DFT results

With r2SCAN, we obtain for the Ni-Au-Zn compound NiAu2Zn5 [I4/mmm] a hyperbolic spectral bandwidth Δ(ħω) of 0.00 eV and a mean imaginary dielectric constant ε₂ due to interband transitions at wavelengths of 800 to 2500 nm of 36. Calculations on the Nb-Mo-Rh compound Nb6MoRh [I4/mmm] with r2SCAN yield a hyperbolic spectral bandwidth Δ(ħω) of 0.00 eV and a mean imaginary dielectric constant ε₂ due to interband transitions at wavelengths of 800 to 2500 nm of 58. With r2SCAN, we obtain for the Sr-Au-In compound Sr3AuIn [C2/m] a hyperbolic spectral bandwidth Δ(ħω) of 0.00 eV and a mean imaginary dielectric constant ε₂ due to interband transitions at wavelengths of 800 to 2500 nm of 34. With r2SCAN, we obtain for the Zr-Ni-Rh compound Zr2NiRh [P2_1/m] a hyperbolic spectral bandwidth Δ(ħω) of 0.00 eV and a mean imaginary dielectric constant ε₂ due to interband transitions at wavelengths of 800 to 2500 nm of 37. With r2SCAN, we obtain for Ni4SbAs [Imma] a hyperbolic spectral bandwidth Δ(ħω) of 0.00 eV and a mean imaginary dielectric constant ε₂ due to interband transitions at wavelengths of 800 to 2500 nm of 37. Calculations on the Ca-Mg-Rh compound Ca8Mg2Rh [C2/m] with r2SCAN yield a hyperbolic spectral bandwidth Δ(ħω) of 0.00 eV and a mean imaginary dielectric constant ε₂ due to interband transitions at wavelengths of 800 to 2500 nm of 30. With r2SCAN, we obtain for YPt2In5 [Immm] a hyperbolic spectral bandwidth Δ(ħω) of 0.00 eV and a mean imaginary dielectric constant ε₂ due to interband transitions at wavelengths of 800 to 2500 nm of 39. Calculations on the Sr-Mg-Ga compound SrMg2Ga2 [I4/mmm] with r2SCAN yield a hyperbolic spectral bandwidth Δ(ħω) of 0.00 eV and a mean imaginary dielectric constant ε₂ due to interband transitions at wavelengths of 800 to 2500 nm of 15. Calculations on Zr3Ag4Zn2 [Cccm] with r2SCAN yield a hyperbolic spectral bandwidth Δ(ħω) of 0.00 eV and a mean imaginary dielectric constant ε₂ due to interband transitions at wavelengths of 800 to 2500 nm of 38. With r2SCAN, we obtain for yttrium rhodium telluride (Y7Rh2Te2) [Imm2] a hyperbolic spectral bandwidth Δ(ħω) of 0.00 eV and a mean imaginary dielectric constant ε₂ due to interband transitions at wavelengths of 800 to 2500 nm of 31. Calculations on lanthanum iridium gold nitride (La8Ir3Au3N) [R-3m] with r2SCAN yield a hyperbolic spectral bandwidth Δ(ħω) of 0.00 eV and a mean imaginary dielectric constant ε₂ due to interband transitions at wavelengths of 800 to 2500 nm of 33. With r2SCAN, we obtain for YPd2Cu [I4/mmm] a hyperbolic spectral bandwidth Δ(ħω) of 0.00 eV and a mean imaginary dielectric constant ε₂ due to interband transitions at wavelengths of 800 to 2500 nm of 16. With r2SCAN, we obtain for the Y-Pd-Pt-Ga compound Y2PdPt4Ga3 [P-4m2] a hyperbolic spectral bandwidth Δ(ħω) of 0.00 eV and a mean imaginary dielectric constant ε₂ due to interband transitions at wavelengths of 800 to 2500 nm of 40. With r2SCAN, we obtain for the Y-Ru-Au compound Y4Ru2Au [R-3m] a hyperbolic spectral bandwidth Δ(ħω) of 0.00 eV and a mean imaginary dielectric constant ε₂ due to interband transitions at wavelengths of 800 to 2500 nm of 37. With r2SCAN, we obtain for Sr2CuIn [Amm2] a hyperbolic spectral bandwidth Δ(ħω) of 0.00 eV and a mean imaginary dielectric constant ε₂ due to interband transitions at wavelengths of 800 to 2500 nm of 23. With r2SCAN, we obtain for RhGaAl4 [I41/amd] a hyperbolic spectral bandwidth Δ(ħω) of 0.00 eV and a mean imaginary dielectric constant ε₂ due to interband transitions at wavelengths of 800 to 2500 nm of 31. With r2SCAN, we obtain for lanthanum gold germanide (La2Au6Ge3) [P-62m] a hyperbolic spectral bandwidth Δ(ħω) of 0.00 eV and a mean imaginary dielectric constant ε₂ due to interband transitions at wavelengths of 800 to 2500 nm of 41. Calculations on the Ca-Pd-Au compound Ca2PdAu [P2_1/m] with r2SCAN yield a hyperbolic spectral bandwidth Δ(ħω) of 0.00 eV and a mean imaginary dielectric constant ε₂ due to interband transitions at wavelengths of 800 to 2500 nm of 16. Calculations on the Sr-Ag compound SrAg2 [Imma] with r2SCAN yield a hyperbolic spectral bandwidth Δ(ħω) of 0.00 eV and a mean imaginary dielectric constant ε₂ due to interband transitions at wavelengths of 800 to 2500 nm of 25. With r2SCAN, we obtain for the Mg-Rh-Ga compound MgRh2Ga3 [Cmmm] a hyperbolic spectral bandwidth Δ(ħω) of 0.00 eV and a mean imaginary dielectric constant ε₂ due to interband transitions at wavelengths of 800 to 2500 nm of 16. Calculations on the Sc-Cu-In compound Sc3Cu8In [P3m1] with r2SCAN yield a hyperbolic spectral bandwidth Δ(ħω) of 0.00 eV and a mean imaginary dielectric constant ε₂ due to interband transitions at wavelengths of 800 to 2500 nm of 52. Calculations on yttrium gold telluride (Y2AuTe) [Cmcm] with r²SCAN+rVV10 yield a hyperbolic spectral bandwidth Δ(ħω) of 0.00 eV and a mean imaginary dielectric constant ε₂ due to interband transitions at wavelengths of 800 to 2500 nm of 23. Calculations on the Y-Zn-Ga compound YZn3Ga2 [Immm] with r2SCAN yield a hyperbolic spectral bandwidth Δ(ħω) of 0.00 eV and a mean imaginary dielectric constant ε₂ due to interband transitions at wavelengths of 800 to 2500 nm of 38. Calculations on the Ca-Y-Zn compound CaY2Zn6 [P6/mmm] with r2SCAN yield a hyperbolic spectral bandwidth Δ(ħω) of 0.00 eV and a mean imaginary dielectric constant ε₂ due to interband transitions at wavelengths of 800 to 2500 nm of 37.